Computed values

1. Li4TaCo3O8 (space group R-3m): DFT-r2SCAN net moment 0.6 μB per atom
2. Fe$_{2}$CoNiB$_{2}$ (space group No. 42): WC net moment 0.6 μB per atom
3. Cu$_{3}$Sn$_{4}$O$_{12}$ (space group No. 204): DFT-HSE06 net moment 0.1 μB per atom
4. sarcopside-type Ni$_{3}$P$_{2}$O$_{8}$ (space group No. 14), at p = 6 GPa: DFT-HSE06 net moment 0.5 μB per atom